First-principles data

Task: estimate the r2SCAN ΔSCF on r2SCAN+rVV10 geometries result for an F atom (bonded to 5 Mg of the surface) of reacted hexafluorobutadiene (split into C4F5 (on Mg and O) and F (on Mg)) on bare MgO (100) substrate (coverage 0.71 per nm²) (remark: not checked against measurements; other products may be lower).
Answer: core-level F 1s binding-energy shift (relative to F bonded to C in gaseous C4F6, F-C 1.31 Å) -4.43 eV, initial-state part of the F 1s shift (relative to F bonded to C in gaseous C4F6, F-C 1.31 Å) -2.89 eV and final-state (screening) part of the F 1s shift (relative to F bonded to C in gaseous C4F6, F-C 1.31 Å) -1.54 eV

Task: estimate the binary-encounter-Bethe (BEB) theory on G0W0 levels//ωB97X-D3(BJ) result for gaseous Ti(OtBu)3 (name: tris(tert-butoxo)titanium) (remark: not checked against measurements).
Answer: total electron-impact ionization cross section at 50 eV 41.9 Å², total electron-impact ionization cross section at 70 eV 44.7 Å², total electron-impact ionization cross section at 100 eV 43.8 Å², total electron-impact ionization cross section at 200 eV 35.1 Å², total electron-impact ionization cross section at 500 eV 20.8 Å² and total electron-impact ionization cross section at 1000 eV 12.6 Å²

Q: What does harmonic transition-state theory on r2SCAN+rVV10//rev-vdW-DF2 give for SiH$_2$I* dissociation into SiH$_2$* + I* on ScSi(010) (Sc/Si termination, c < a < b setting) (remark: the same calculation in rev-vdW-DF2 missed its lab check on barriers; a bond is so stretched that an adsorbate may be little more than its pieces)?
A: The log10 of the forward rate constant in s⁻¹ (200 °C) is 11.8, the log10 of the forward rate constant in s⁻¹ (300 °C) is 12.0 and the log10 of the forward rate constant in s⁻¹ (400 °C) is 12.2.

Q: What does ωB97M-V//r2SCAN+rVV10 give for F$_2$ on clean hexagonal La$_2$O$_3$(0001) (coverage 0.83 per nm², reacted: split into 2 × F (on La), 1 F-F bond opened) (remark: not checked against measurements)?
A: The reactive adsorption energy from the gas (negative if exothermic) is -5.47 eV.

Task: estimate the PBEsol ΔSCF on r2SCAN+rVV10 geometries result for a surface Hf atom (bonded to 5 O, and to F of the adsorbate; 0.9 Å below the adsorbate-free surface's top heavy atom) beside intact adsorbed NF3 on pristine monoclinic HfO$_2$(001) (coverage 0.95 per nm²) (remark: its lab check passed, but had no case like this; the surface is metastable, as it has a lower form; its calibration, in a metal, may not carry over; at best metastable, as a reacted form is lower; less sure for a transition metal in a compound).
Answer: core-level Hf 4f7/2 binding energy (from the vacuum level of the adsorbate-free surface, calibrated to one measured line) 21.88 eV

Task: estimate the rev-vdW-DF2 result for Sb in place of one Ti atom 5.1 Å below the Si/Ti-terminated TiSi(210) surface (axes b < c < a) (remark: this method missed its lab check on pure metals).
Answer: substitution energy (Sb taken from gaseous SbH3 minus 3/2 H2, Ti returned to solid Ti) 3.47 eV

Task: estimate the r²SCAN result for vacancy-mediated migration of Au in titanium aluminum carbide (Ti$_2$AlC) [P6$_3$/mmc, No. 194] (on Al's site, paired with a vacancy of Al).
Answer: Bader charge of Au (in the lowest state) -1.93 e, magnetic moment of Au (in the lowest state) 0 μB, relaxation volume (in the lowest state) 0.1 Å³, shortest Au-Ti distance (in the lowest state) 2.87 Å and shortest Au-Al distance (in the lowest state) 3.01 Å

Q: What does TASK on r2SCAN geometries give for Zn$_2$SnO$_4$ (P$_{4122}$) with a 1.56% H fraction on the O sublattice (7.7×10²⁰ cm⁻³) (periodic array of neutral dopants, site beside 3 Zn and 1 Sn, at the undoped r2SCAN lattice, site symmetry 1, no spin-orbit coupling) (remark: not checked against measurements)?
A: The dopant scattering potential for electrons (rms matrix element times cell volume, between states 0.63 Å⁻¹ apart and 1.11 eV from the band edge) is 130 eV Å³.

Task: estimate the harmonic transition-state theory on r2SCAN+rVV10//rev-vdW-DF2 result for breakdown of RhCl(PF3)2* into RhCl(PF3)* and PF3* on an Rh(111) surface carrying a preadsorbed Al layer of 11.4 atoms per nm² (supercell area of 1.57 nm²) (remark: the same calculation in rev-vdW-DF2 missed its lab check on clean surfaces' barriers; the surface itself rearranges; counts from the reactant's rearranged layer; the top may be too high, as its layer is in a higher form than the reactant's; the search may have missed a lower arrangement of the layer; the slab's lower magnetic state isn't used; may be too fast, as any rise to the separated fragments isn't counted).
Answer: log10 of the reaction probability per collision from the gas (300 °C) 0.0

Task: estimate the r²SCAN result for vacancy-mediated migration of Ag in RuTi intermetallic [Pm-3m, No. 221] (on Ti's site, paired with a vacancy of Ti) (remark: this method missed its lab check; may not be converged with the cell's size; an upper bound).
Answer: activation energy of diffusion at a fixed vacancy concentration 2.86 eV

Q: What does HSE06 give for C on O's site in alpha-NbO2 [I41/a] (on the 16f site with 3 Nb neighbours at a mean 2.04 Å) (remark: a lower state may be missing; a charge may not be stable)?
A: The transition level above valence band (0/-1) is 0.99 eV, the transition level below conduction band (0/-1) is 0.51 eV, the transition level above valence band (-1/-2) is 1.06 eV and the transition level below conduction band (-1/-2) is 0.44 eV.

Task: estimate the r2SCAN with semicore states result for an O atom (bonded to 3 In and 1 Zn at 1.97 to 2.22 Å) in amorphous oxide with a metal composition of In:Ga:Zn = 3:1:1 (defect-free, quenched sample 8) (remark: such values missed their lab check; a learned potential made the glass).
Answer: quadrupole coupling C_Q of ¹⁷O 0.87 MHz

Q: What does r2SCAN+rVV10//rev-vdW-DF2 give for CH$_2$C(C)CH/D0_23-ZrAl$_3$(110) (Al-terminated) (remark: the same calculation in rev-vdW-DF2 missed its lab check)?
A: The formation energy (against CH4(g) and H2(g)) is 5.06 eV.

Task: estimate the rev-vdW-DF2 result for the band of the rock of CH3 bonded to Si (the 3rd highest in wavenumber of 3 such; one mode per cell) at the reacting site after the step SiMe3(NMe2) → SiMe3* + NMe2* on bare (0001) facet of β-phase Si$_3$N$_4$ (1.5 nm² cell) (remark: not checked against measurements; the product may have lower forms).
Answer: infrared intensity (per cell, field normal to the surface) 0.7 km/mol

Q: What does r²SCAN give for a freestanding (10-10) thin film (t = 1.17 nm) of Ru (ruthenium) [P6$_3$/mmc, No. 194] (10 atomic layers, both faces Ru-terminated and cut 0.78 Å above the next layer, with 8.7 F atoms/nm² adsorbed in an ordered layer on the top face, 300 K, current along [0001]) (remark: not checked against measurements; magnetic here, unlike the bulk, perhaps spuriously; functionals differ widely on its moments)?
A: The ballistic conductance per width is 13.0 G₀/nm, the ballistic conductance per cross-sectional area is 0.857 ×10¹⁵ S/m², the ratio to the bulk's ballistic conductance per area is 0.510, the ratio to the bulk's conductivity (at the same constant relaxation time) is 0.281, the share of the ballistic conductance in the majority spin channel is 50 % and the ratio to the clean film's ballistic conductance (along the same crystal direction) is 0.799.

Q: What does r2SCAN+rVV10 give for the etch step (*Si)3Si(CH3) + HF(g) → (*Si)2SiF(CH3) + *SiH (HF breaking the Si-Si back bond) on H-terminated Si(111) (one H per surface Si atom) (1.15 nm² cell)?
A: The Si-F distance at the transition state (a bond that the reaction forms) is 2.09 Å, the Si-H distance at the transition state (a bond that the reaction forms) is 1.66 Å, the F-H distance at the transition state (a bond that the reaction breaks) is 1.38 Å, the Si-Si distance at the transition state (a bond that the reaction breaks) is 2.72 Å and the lower bound on the transition state's imaginary frequency is 737 cm-1.